According to PBEsol, P42/nmc tetragonal Hf0.5Zr0.5O2, Mg on 3.12% of cation sites, compensating O vacancies on 1.56% of O sites (lattice-matched to the polar phase's (001) plane under -3% biaxial strain, own minimum-energy orientation, cation disorder from a single Zr16Hf15MgO63 SQS) (remark: the same calculation in r2SCAN+rVV10 missed its lab check) has an energy relative to the polar o-phase (Pca2_1) film of 2.6 meV per formula unit.
At the B2GP-PLYP-D3(BJ)//ωB97X-D3(BJ) level, the gas-phase dissociative ionization e⁻ + GaF3(NHMe2) → GaF3⁺ + HNMe2 + 2 e⁻ (remark: not checked against measurements) shows a minimum energy thermochemically required for the reaction at 0 K of 15.94 eV.
At the r2SCAN+rVV10 level, one O atom on free-standing pristine monolayer h-BN (at the transition state for passing through) (remark: bonds of the sheet break open) shows a d⊥ from the sheet midplane of 0.12 Å, a net Bader charge of oxygen of -1.17 e, a magnetic moment in the PAW sphere of O of 0.00 μB, a shortest distance between the guest O and the B atoms of the sheet of 1.29 Å, a shortest distance between the guest O and the N atoms of the sheet of 1.38 Å and a maximum atomic displacement in the sheet of 1.38 Å.
At the RPBE-D3//r2SCAN+rVV10 level, AlMe2Cl adsorbed on amorphous InGaZnO4 with 6.9 OH per nm² (molecularly adsorbed at 0.86 per nm²) (remark: not checked against measurements; one small patch, and a learned potential made the glass; the surface is metastable, as it has a lower form; a bond of the surface opens) shows a binding energy relative to ½ (Me2AlCl)2 in the gas phase (negative = more stable than the free molecule) of -1.28 eV.